Simulation summary

Compound; Case; Theory; Remark; lg(r/s⁻¹) per free surface site at 25 °C, starting from the gas at a pressure of 1 Torr; lg(r/s⁻¹) per free surface site at 250 °C, starting from the gas at a pressure of 1 Torr; lg(r/s⁻¹) per free surface site at 600 °C, starting from the gas at a pressure of 1 Torr; log10 k_ads→TS (s⁻¹) at 25 °C, adsorbed state as reactant; log10 k_ads→TS (s⁻¹) at 250 °C, adsorbed state as reactant; log10 k_ads→TS (s⁻¹) at 600 °C, adsorbed state as reactant
Si(100)-(2×1), with one H on each dimer atom; etch step (*Si)2(*SiH)Si(OH) + HF(g) → (*Si)2SiF(OH) + *SiH2 (HF breaking the Si-Si dimer bond), 1.18 nm² cell; transition-state theory on ωB97M-V//r²SCAN+rVV10; r2SCAN+rVV10 missed its lab check on barriers; -16.7; -8.3; -3.7; -14.9; -3.1; 3.2
hydroxylated α-quartz SiO2(0001) with 9.7 geminal silanols per nm²; etch step (*O)2SiF(OH) + H2O(g) → (*O)SiF(OH)2 + *OH (H2O breaking the Si-O back bond), cell area 1.44 nm²; transition-state theory on rev-vdW-DF2//r²SCAN+rVV10; "r2SCAN+rVV10 missed its lab check on barriers; a higher saddle may lie on the way"; -15.3; -8.0; -3.9; -12.4; -2.0; 3.5